Mn₄Ir₂Pd₄Si (P4/mmm, tetragonal) was studied in r2SCAN, where its formation enthalpy equals -0.4 eV/atom.
cryolite-type sodium hexafluoronickelate(III) was studied in r2SCAN, where its formation enthalpy equals -2.6 eV/atom.